First-principles data

Task: estimate the r²SCAN+rVV10 with HSE06 band edges result for interstitial H in Sr2ZnP2 (space group Ibam) (in the growth that favours it most).
Answer: formation energy at the VBM for charge state +1 0.45 eV and formation energy at the VBM for charge state -1 2.17 eV

Q: What does r²SCAN with HSE06 band edges give for a Cu vacancy defect in monoclinic CuInSeS (space group Cc) (growth conditions giving the lowest defect formation energy)?
A: The ΔH_f (E_F = E_VBM + E_g/2) is 0.25 eV.

Q: What does DFT (r2SCAN) give for Hf vacancy diffusion in monoclinic HfO2 (charge state -4) (remark: not checked against measurements)?
A: The migration barrier for the second-shortest hop (3.42 Å) is 3.06 eV.

Q: What does DFT (r2SCAN) give for tetragonal Zr4Fe4Si7 (210) (space group I4/mmm) (terminated by ZrSi2 over Si)?
A: The direction-averaged surface stress (tensile positive) is 1.0 N/m.

Task: estimate the DFT (r2SCAN) result for trigonal Zr10Ga6N (10-11) (space group P-31m) (terminated by Ga (out of ZrGa) over Zr, Zr (out of ZrGa) and ZrGa).
Answer: direction-averaged surface stress (tensile positive) 1.1 N/m

Q: What does DFT (r2SCAN) give for the random-alloy phase of Ca3GeO0.25N0.75 (space group Pm-3m)?
A: The volume per atom is 21.7 Å³/atom.

Q: What does r²SCAN+U+rVV10 give for CrH2P3O10·2H2O (space group P2/c)?
A: The volume per atom is 10.2 Å³/atom.

Q: What does r²SCAN+rVV10 with HSE06 band edges give for N on S's site in Ac3Si2S8I (space group C2/c) (site 8f at 0.15 0.1 0.85) (remark: further charges may be stable)?
A: The zero-phonon line for electron capture in charge state 0 is 3.19 eV, the reorganization energy for electron capture by the q = 0 defect is 0.83 eV, the mean phonon energy of the q → q − 1 electron-capture transition with q = 0 is 36 meV, the lower bound on the electron–phonon coupling strength (Huang–Rhys S) for electron capture at defect charge 0 is 23.2, the classical barrier height E_b for radiationless electron capture at defect charge 0 is 1.68 eV and the emission maximum assuming radiative electron capture by a center of charge 0 is 2.36 eV.

Task: estimate the DFT (r2SCAN) result for the (131) surface of Sc6Se5S (space group C2/m) (ending in Sc over Sc4Se5S).
Answer: work function φ 2.93 eV

Task: estimate the r²SCAN+U result for monoclinic Ti4CO5 (100) (space group C2/m) (terminated by TiO2 over Ti2CO).
Answer: specific surface energy 0.82 J/m^2

Task: estimate the DFT (r2SCAN) result for tetragonal CeCoIn5 (100) (space group P4/mmm) (terminated by CeCoIn2 over 3 In).
Answer: work function φ 3.67 eV

Q: What does hybrid DFT (HSE06) give for Fe diffusing interstitially in 3C-SiC (charge state +2) (remark: At the highest saddle the closed shell isn't the lowest electronic state; If the spin changes on the way, to 4 unpaired electrons, the barrier in r2SCAN could be as low as 2.76 eV; If the spin changes on the way, to 4 unpaired electrons, the barrier in HSE06 could be as low as 2.55 eV; If the spin changes on the way, to 2 unpaired electrons, the barrier in r2SCAN in the smaller cell could be as low as 2.86 eV; this method missed its lab check)?
A: The 3D migration barrier is 3.53 eV.

Task: estimate the DFT (r2SCAN) result for orthorhombic Sr2Pd2Al (100) (space group Fdd2) (terminated by Al over Sr).
Answer: work function φ 3.03 eV

Q: What does r²SCAN+rVV10 give for monoclinic Ag2HgGeSe3S (110) (space group Cm) (terminated by half a layer of Hg over Se)?
A: The average surface energy is 0.39 J/m^2 and the mean tensile surface stress τ (in-plane average) is 0.1 N/m.

Q: What does r²SCAN+rVV10 with HSE06 band edges give for Sr at the Ag position in tetragonal AgIn2PSe2 (space group I-4m2) (growth conditions giving the lowest defect formation energy)?
A: The ΔH_f (E_F = E_VBM + E_g/2) is 1.10 eV.

Task: estimate the r²SCAN+rVV10 result for the random-alloy phase of ZnSnxSi1−xAs2 (x = 0.75) (space group I-42d).
Answer: mean separation between nearest-neighbor tin and arsenic atoms 2.60 Å and mean separation between nearest-neighbor silicon and arsenic atoms 2.39 Å

Q: What does DFT (r2SCAN) give for triclinic CaSn2O5 (110) (space group P-1) (terminated by O over 2 O, from the bulk band edges)?
A: The CBM depth below vacuum is 4.49 eV.

Task: estimate the DFT (r2SCAN) result for orthorhombic B (010) (space group Pnnm) (terminated by B (out of 3 B) over 2 B (out of 3 B), 2 B, 2 B, 2 B, 2 B, 3 B, 3 B and 2 B).
Answer: specific surface energy 3.09 J/m^2

Task: estimate the r²SCAN+U result for the (0001) surface of ScInW2O8 (space group P-3m1) (ending in half a plane of In over O).
Answer: direction-averaged surface stress (tensile positive) -0.2 N/m

Q: What does DFT (r2SCAN) give for the random-alloy phase of (GaxCo1−x)2O3 (x = 0.625) (space group C2/m)?
A: The heat of mixing is 35.2 meV atom⁻¹, the alloy interaction parameter is 0.375 eV per shared site, the mass per unit volume is 5.81 g/cc and the excess volume over the linear Vegard interpolation between end members is 0.9 %.

Task: estimate the DFT (r2SCAN) result for orthorhombic ZrTi (100) (space group Amm2) (terminated by Zr3Ti2 over Zr2Ti3).
Answer: work function φ 4.25 eV

Task: estimate the DFT (r2SCAN) result for monoclinic YGaO3 (001) (space group C2/c) (terminated by O over O and O).
Answer: outward relaxation of surface O atoms relative to the slab center -0.37 Å

Q: What does DFT (r2SCAN) give for tetragonal V5Ge3 (100) (space group I4/mcm) (terminated by V over Ge)?
A: The direction-averaged surface stress (tensile positive) is 1.3 N/m.

Q: What does hybrid DFT (HSE06) give for rhombohedral LiSbS2 (10-11) (space group R-3) (terminated by Sb over S, from the bulk band edges)?
A: The ionization potential is 5.67 eV.